First-principles data

PdAu4Cu3Sn4 (C2/m) (at 6 GPa) was studied in DFT (PBEsol), where its V/N equals 17.3 Å^3/atom.

Within DFT (PBEsol), Li2HfMoO6 (R3, No. 146) (-1% uniaxial strain along [0001]) is found to have a V/N of 10.5 Å^3/atom.